Q: What does DFT-HSE06 give for CsCo2P2 in I4/mmm (+0.8% uniaxial strain along [001])?
A: The theoretical electronic band gap is 0.0 eV.